Calculated properties

## Cu2O(100) with 5.6 bridging OH per nm² (a model of copper's native oxide) versus amorphous SiO2 with 4.1 OH per nm², initial uptake of pentakis(dimethylamido)tantalum with no inhibitor, precursor at 10 Pa
transition-state theory on optB88-vdW//r²SCAN+rVV10 (no better than guessing on published processes) results
remark: r2SCAN+rVV10 missed its lab check on sticking probabilities; first steps on ideal surfaces, not a film's selectivity; one patch of a glass that a learned potential made; the slab has a lower form; this approach missed its lab check on selectivity
log₁₀ of the uptake-rate ratio of oxidized Cu to SiO$_{2}$ at 150 °C: 0.0
log₁₀ of the uptake-rate ratio of oxidized Cu to SiO$_{2}$ at 250 °C: -0.1
log₁₀ of the uptake-rate ratio of oxidized Cu to SiO$_{2}$ at 350 °C: -0.9

## bare ruthenium(0001), reaction Ru(EtCp)2 → C14H17Ru* + H* (by C-H scission; Ru(EtCp)2 = bis(ethylcyclopentadienyl)ruthenium) at a full inhibitor layer of 3-hexyne (bound by hexyne → C6H9* + ½ H2; 3.2 per nm²), 1.57 nm² cell
r²SCAN+rVV10 results
remark: an unconfirmed saddle
Bader atomic charge of the C atom taking part in the reaction, at the transition state: -0.19 e
Bader atomic charge of the H atom taking part in the reaction, at the transition state: -0.03 e

## rock-salt MgO, Co substituting for Mg, neutral, 3 unpaired electrons, 1e20 defects/cm³
r²SCAN + T-matrix and Boltzmann transport results
remark: this method missed its lab check; leaves out scattering by the defect's spin or reorientation
mean defect scattering rate of 2 THz phonons: 0.23 ns⁻¹
mean defect scattering rate of 3 THz phonons: 1.6 ns⁻¹
mean defect scattering rate of 4 THz phonons: 8.6 ns⁻¹
mean defect scattering rate of 6 THz phonons: 160 ns⁻¹
mean defect scattering rate of 8 THz phonons: 41 ns⁻¹
mean defect scattering rate of 12 THz phonons: 30 ns⁻¹

## AlH(CH$_{3}$)Cl* → AlHCl* + CH$_{3}$* on Al-terminated RuAl(100)
rev-vdW-DF2 results
transition-state Al–C bond length for the bond being broken: 3.28 Å
abs(ν$_{imag}$) at the TS, rigid slab: 51 cm⁻¹
net atomic Bader charges summed over the adsorbate in the transition state: -1.54 e
ZPE correction to E$_{a}$,fwd: -0.03 eV

## InGaZnO$_{4}$ (space group P2/m, monoclinic), P substituting for O, with its cations ordered, on the O site with 2 Ga + 2 Zn neighbours at a mean 2.03 Å, net spin 1 μB at charge +2 and 0 μB at charge +1
HSE06 results
remark: one charge is never the lowest (negative U)
(+2/+1) thermodynamic transition level above the valence band edge: 1.27 eV
(+2/+1) thermodynamic transition level below the conduction band edge: 1.75 eV

## slab model of the monoclinic Hf$_{0.5}$Zr$_{0.5}$O$_{2}$ (011) surface (P21/c, free-standing, 8 cation layers), Hf and Zr in alternate planes, at +3% biaxial strain, bare
r²SCAN+rVV10 results
remark: not checked against measurements
in-plane normal stress of the equally strained bulk along the 5.26 Å lattice vector (positive in tension): 9.28 GPa
bulk in-plane stress normal to the 5.26 Å cell axis at the film's strain (negative if compressive): 8.43 GPa
absolute value of the bulk shear stress τ$_{xy}$ at the film's strain (x along the 5.26 Å lattice vector, z along the film normal): 1.05 GPa
tensile (+) or compressive (−) surface stress along the cell's 5.26 Å axis: -2.82 N/m
surface stress ⊥ 5.26 Å cell edge (+ tensile, − compressive): 0.94 N/m
magnitude of the shear component of the surface stress along the 5.26 Å axis: 0.61 N/m

## pair of neutral Sc and Re atoms in vacuum, lowest electronic state found, relative to the separate atoms
scalar-relativistic MP2 results
remark: not checked against measurements; lacks spin-orbit coupling, which matters here; far from CCSD(T), as second order isn't enough
interatomic potential at 1.3 Å: 24.85 eV
interatomic potential at 1.4 Å: 12.60 eV
interatomic potential at 1.5 Å: 5.273 eV
interatomic potential at 1.6 Å: 1.186 eV
interatomic potential at 2 Å: -2.911 eV

## the aqueous cleavage of the Si-Si bond of SiH-Si across the dimer of a nine-atom cage cut from Si(100) and capped with H (a cluster model of silicon) by OH⁻, 3 further explicit waters, etchant at 1 mol/L, associative path
r²SCAN-D4/SMD//B3LYP-D4 results
remark: this method missed its lab check
largest free energy barrier at 25 °C measured from the reactants or any preceding minimum: 48.5 kJ mol⁻¹
base-10 logarithm of the per-bond Eyring rate in s⁻¹ at 25 °C and an etchant concentration of 1 mol L⁻¹: 4.3

## AuCu3-type LuGa$_{3}$
RPBE + Boltzmann transport results
remark: the same calculation in r2SCAN missed its lab check
intrinsic (phonon-limited) resistivity ρ at 295 K: 14.2 μΩ cm
intrinsic (phonon-limited) resistivity ρ at 373 K: 17.9 μΩ cm
intrinsic (phonon-limited) resistivity ρ at 673 K: 31.6 μΩ cm

## LaNi$_{4}$B (space group P6/mmm, hexagonal), r2SCAN structure
r²SCAN + Boltzmann transport with a constant mean free path results
remark: this method missed its lab check; so anisotropic that a polycrystal's value can lie far from the mean
1/(e·abs(mean R$_{H}$)) at 295 K: 2.13 ×10²² cm⁻³
Hall mobility μ$_{H}$ at 295 K per nanometer of mean free path: 1.75 cm²/(V s)

## the gas-phase dissociative ionization e⁻ + AlMeCl2 → AlCl2⁺ + CH3 + 2 e⁻
ωB97M-V//ωB97X-D3(BJ) results
remark: not checked against measurements
thermochemical onset at 0 K: 11.40 eV

## L12 Al3Zr(111) under a thin melt-quenched TiN layer, layer of 43 atoms per nm², mean of 2 samples, 116 Å² surface cell
r²SCAN + Boltzmann transport results
remark: this method missed its lab check on pure metals; a learned potential made the layer; so thin a layer can crystallize, which makes the result depend on the cell; a wider cell would probably scatter more; a lower electronic state was found but not used
fraction of drift momentum lost in surface scattering, 1 - p (0 if specular): 0.641
thickness-normalised excess resistivity Δρ·d for one surface of a thick film: 11.26 μΩ cm nm

## B–O bond scission via acidic hydrolysis with H$_{3}$O⁺(aq) in the B(OH)$_{2}$–OSi(OH)$_{3}$ cluster model of borosilicate glass, 1 further explicit water, etchant at 1 mol/L, associative path
LC-ωPBE-D3(BJ)/SMD//B3LYP-D4 results
remark: this method missed its lab check; with so few waters the separated reactants lie too high, so the etchant seems too reactive
Gibbs free energy of the reactant complex relative to the separated reactants at 25 °C: 19.7 kJ mol⁻¹
G(TS1) − G(separated reactants) for B–O formation at 25 °C: 58.3 kJ mol⁻¹
Gibbs energy change from the separated reactants to the first intermediate (adduct) at 25 °C: 48.3 kJ mol⁻¹
G$_{rel}$ of intermediate 2 (adduct, 25 °C, reference: reactants at infinite separation): 70.8 kJ mol⁻¹
TS3 free energy vs. free reactants (H transfer with B-O bond rupture, 25 °C): 74.2 kJ mol⁻¹
ΔG of the product complex vs. separated reactants (25 °C): 33.6 kJ mol⁻¹

## c-Si, complex of a substitutional Sb dopant and a substitutional As dopant, charge 0, atom: Si with 3 Si at 2.35 Å and 1 As at 2.36 Å, 2.4 Å from the defect
PBEsol ΔSCF on r²SCAN geometries results
remark: such values missed their lab check; one k-point can split like atoms by about 0.3 eV; the frozen core may make Si's shifts 10 to 20% too large
change in silicon 2p binding energy from its perfect-crystal value: 0.21 eV

## polar Pca2₁ HfO$_{2}$ containing Al on 6.25% of cation sites together with compensating O-site vacancies on 1.56% of O sites, (001) film at -1% biaxial strain, one quasi-random Hf30Al2O63 cell, uniform polarization reversal through the tetragonal structure
PBEsol results
remark: the same calculation in r2SCAN+rVV10 missed its lab check; the tetragonal structure is distorted; real films switch at far lower fields
E$_{c}$ (intrinsic, max. path slope, forward): 18.1 MV/cm
ideal coercive field from the steepest point of the switching energy profile, backward: 9.5 MV/cm

## reaction 3 Ir(acac)3(g) + 5 SiH3CH3(g) → Ir3Si5(s) + 9 CH3CHCH2(g) + 9 CH2CO(g) + 1/4 C2H4(g) + 9/2 CO2(g) + 10 H2(g), acac: acetylacetonate
RPBE//rev-vdW-DF2 results
remark: this method missed its lab check, putting depositions too far uphill
reaction energy (electronic): 5.49 eV
reaction free energy at 200 °C with each gas at 1 bar: -14.92 eV
reaction free energy at 300 °C with each gas at 1 bar: -18.67 eV
reaction free energy at 400 °C with each gas at 1 bar: -22.41 eV